Simulation summary

compound & system & theory & remark & result \\
\hline
gas-phase reaction [Ga(OtBu)3]2 → 2 Ga(OtBu)3 & - & ωB97M-V//PBE0-D3(BJ) & not checked against measurements & dissociation enthalpy at 298 K 211.8 kJ/mol; Gibbs energy of reaction at 298 K and 1 bar 145 kJ/mol; Gibbs energy of reaction at 500 K and 1 bar 100 kJ/mol; Gibbs energy of reaction at 700 K and 1 bar 56 kJ/mol \\
amorphous CaMgSi2O6 network & reaction Mg-O + H2O → Mg-OH + H-O of one molecule with one Mg-O bond, at one 2.02 Å bond picked for a low transition state and for a low product, with the attacked Mg bonded to 5 O, and the leaving O to 1 Si, 1 Mg and 1 Ca at angles of 88° and 118° to the bond & transition-state theory on r2SCAN+rVV10 & not checked against measurements; a learned potential made the glass; other bonds change too; includes the molecule's move from another atom, where it may react more easily; the attacked bond doesn't fully break; no tunnelling or back reaction & log10 of the prefactor in s⁻¹ (including the zero-point term, 25 °C) 14.1; log10 of the prefactor in s⁻¹ (including the zero-point term, 400 °C) 13.5; log10 of the prefactor in s⁻¹ (including the zero-point term, 900 °C) 13.4 \\
bare NiSi(010), in the setting Pnma, whose b is the shortest axis & N atom (bonded to 3 H, and to Si of the surface) of intact adsorbed NH3, coverage 0.89 per nm² & r2SCAN ΔSCF on r2SCAN+rVV10 geometries & not checked against measurements; the thin slab distorts; the surface is metastable, as it has a lower form & core-level N 1s binding-energy shift (relative to N bonded to 3 H in gaseous NH3, after adding the adsorbate-free surface's work function) 0.43 eV; initial-state part of the N 1s shift (relative to N bonded to 3 H in gaseous NH3, after adding the adsorbate-free surface's work function) 3.99 eV; final-state (screening) part of the N 1s shift (relative to N bonded to 3 H in gaseous NH3, after adding the adsorbate-free surface's work function) -3.56 eV \\
lone niobium adatom on monolayer WSe2 & adsorption only, no surface reaction & rev-vdW-DF2 & the same calculation in r2SCAN+rVV10 missed its lab check; the program warned about an electronic state & binding energy against the free atom (positive if bound) 1.99 eV \\